DFT results

When a free-standing HfO₂ slab (parent phase: polar orthorhombic Pca21, orientation: (001), cation layers: 6) (polar axis [001], 1 H₂O added to each side of the 26 Å² surface cell, positive and negative refer to the as-cut polarization) is calculated with r2SCAN+rVV10 (remark: not checked against measurements; the film left that phase as it relaxed, and what it became depends on the search), the average bond length of 2-fold coordinated O at the negative polar surface is 1.96 Å, the average Bader charge of O bonded to 2 cations at the negative polar face is -1.22 e, the average bond length of 4-fold coordinated O at the negative polar surface is 2.19 Å, the average Bader charge of O bonded to 4 cations at the negative polar face is -1.36 e, the average bond length of OH coordinated to 1 cation on the negatively polarized surface is 2.03 Å and the average Bader charge q_B of OH attached to 1 cation on the negatively polarised face is -0.66 e.

When a Cl atom (bonded to Si) of intact adsorbed SiH2Cl2 on am-Al₂O₃ with a surface F concentration of 7.2 at./nm² (surface coverage 0.90 nm⁻²) is calculated with r2SCAN on r2SCAN+rVV10 geometries (remark: one small patch, and a learned potential made the glass; the surface is metastable, as it has a lower form), the net Bader charge of the chlorine atom in the ground state is -0.74 e, the Bader charge of Cl with the core hole (hole charge included) is 0.05 e and the increase in the adsorbate's Bader electron population with the core hole (an overestimate of the charge transfer) is 0.07.

We ran ωB97M-V/SMD//B3LYP-D4 on the aqueous cleavage of the Si-C bond of Si(CH3)3-CH3 (a cluster model of a low-k organosilicate) by water (3 further explicit waters, in pure water, dissociative path) (remark: this method missed its lab check) and found that its ΔG‡ at 25 °C (maximum rise in G from the reactants or any prior minimum) is 216.9 kJ mol⁻¹ and its log10 of the reaction rate per bond in 1/s from the Eyring equation for pure water at 25 °C is -25.2.

We ran r2SCAN+rVV10 on HfO₂ (polar orthorhombic Pca2₁) doped with Ba on 3.12% of the cation sublattice and charge-balanced by vacancies on 1.56% of O sites ((111) thin film under -1% biaxial strain, one quasirandom Hf₃₁BaO₆₃ supercell) and found that its crystal volume per cation-sublattice site is 33.00 Å^3, its mean anion polar displacement (fluorite reference) is 0.298 Å and its (σ_xx + σ_yy)/2 with z along the plane normal, tensile positive is -4.3 GPa.

When antiperovskite Ni₃InN (r²SCAN geometry) is calculated with LAK, the Fermi velocity averaged over the Fermi surface is 4.14 ×10⁵ m/s.

When an N atom (bonded to 2 H and C, and to Zn of the surface; donating an H bond to O) of intact adsorbed aniline on bare a-InGaZnO₄ surface (surface coverage 0.86 nm⁻²) is calculated with r2SCAN+rVV10 (remark: one small patch, and a learned potential made the glass), the smallest bond length d(N–H) is 1.02 Å, the largest bond length d(N–H) is 1.03 Å, the interatomic distance between bonded N and C atoms is 1.43 Å, the d(N–Zn_surf) is 2.08 Å, the r(H···O) as hydrogen-bond donor is 2.06 Å and the Δz above the uppermost heavy atom of the adsorbate-free surface is 0.4 Å.

We ran rev-vdW-DF2 on a single Co adatom on Si(111), with one Cl on each top Si atom (remark: the same calculation in r2SCAN+rVV10 missed its lab check on metal adatoms; the adatom is metastable, as it's lower once it enters or rearranges the surface; it lies within the top layers, so is no ordinary adatom) and found that its adatom adsorption energy E_ads (gas-phase atom as zero, negative if bound) is -3.686 eV.

We ran transition-state theory on optB88-vdW//r2SCAN+rVV10 on H2 adsorbed on amorphous SiO₂ surface with 4.1 OH groups per nm² after bis(tert-butylimido)bis(dimethylamido)molybdenum reacts with O-H* to form O-Mo(NtBu)2(NMe2)* and release dimethylamine (1.45 nm² supercell) (remark: not checked against measurements; one patch of a glass that a learned potential made; the slab has a lower form) and found that its Arrhenius activation energy of molecular desorption at 250 °C is 0.01 eV, its log10(k_des/s⁻¹) for molecular desorption at 150 °C is 12.4, its log10(k_des/s⁻¹) for molecular desorption at 250 °C is 12.4, its log10(k_des/s⁻¹) for molecular desorption at 350 °C is 12.4 and its log10(k_des/s⁻¹) for molecular desorption at 450 °C is 12.4.